According to GFN1-xTB (tight binding), 15R-CSi (+1% uniaxial strain along [0001]) has a CBM effective mass of 0.55 mₑ. Experimentally, unstrained CSi (15R, R3m) has an electron mass of 1 m_e.